Simulation summary

[PBEsol] Ru-Ir compound RuIr [P-6m2], (11-20) surface plane, d_slab = 4.1 Å: surface energy = 3.6 J/m^2
[PBE] Cu-Pt-Ga compound Cu6PtGa [P4/mmm], V_{Pt} (q = 0), 32-atom supercell, referenced to the pure elements: E_f = 1.6 eV
[PBE] Cu-Sn compound Cu3Sn [P63/mmc], (0001) surface plane, d_slab = 4.3 Å: work function = 4.4 eV
[WC] high-temperature tetragonal niobium oxyphosphate, V_{O} (q = 0) (next to 1 P), 28-atom supercell, referenced to the pure elements (remark: doubtful: it includes the strain energy of another functional's geometry): E_f = 4.6 eV
[PBEsol] SrGaAl [P-6m2], (11-20) surface, 6.6 Å film: surface energy = 1.0 J/m^2
[revTPSS] CMoNTa [P-6m2], B_{C}, 25% B substitution: density of states within about 0.4 eV of the Fermi energy = 0.528 states/eV per atom
[r2SCAN+D3(BJ)] BaLiAgGeSe4 [I-4], neutral Li interstitial, 32-atom cell: calculated widest gap in the density of states around E_F = 1.096 eV, calculated ε(lowest unoccupied) − ε(highest occupied) = 0.000 eV
[LDA] Co2B [I4/mcm], (101) surface, 4.8 Å film (remark: doubtful: it includes the strain energy of another functional's geometry): surface energy = 3.4 J/m^2